Calculated properties

Formula & Space group & Case & Theory & Remark & Result \\
\hline
ZnInGaO4 (IGZO) & R3m & La dopant on an In site (LaIn), ordered model, neutral & HSE06 & its small supercell probably lowers the symmetry & lanthanum–oxygen distance for the 3 closest oxygen neighbors 2.37 Å; force constant k of the La–O stretch (3 nearest O atoms) 4.4 eV/Å²; d(La–O) for the 4th–6th nearest O atoms 2.38 Å; k_stretch(La–O) for the 4th–6th nearest O 4.1 eV/Å² \\
baddeleyite-type hafnium dioxide & - & La dopant on a Hf site (LaHf), charge -1 & HSE06 & - & d(La–O) for the 4th nearest O atom 2.38 Å; La–O stretching force constant for the 4th nearest O atom 3.7 eV/Å²; d(La–O) for the 5th–6th nearest O atoms 2.41 Å; k_stretch(La–O) for the 5th–6th nearest O 3.3 eV/Å²; d(La–O) for the 7th nearest O atom 2.42 Å; La–O stretching force constant for the 7th nearest O atom 3.3 eV/Å² \\
wurtzite zinc monoxide & - & La dopant on a Zn site (LaZn), charge +1 & r²SCAN & - & lanthanum–oxygen distance for the 3 closest oxygen neighbors 2.25 Å; force constant k of the La–O stretch (3 nearest O atoms) 8.2 eV/Å²; d(La–O) for the 4th nearest O atom 2.29 Å; La–O stretching force constant for the 4th nearest O atom 6.9 eV/Å² \\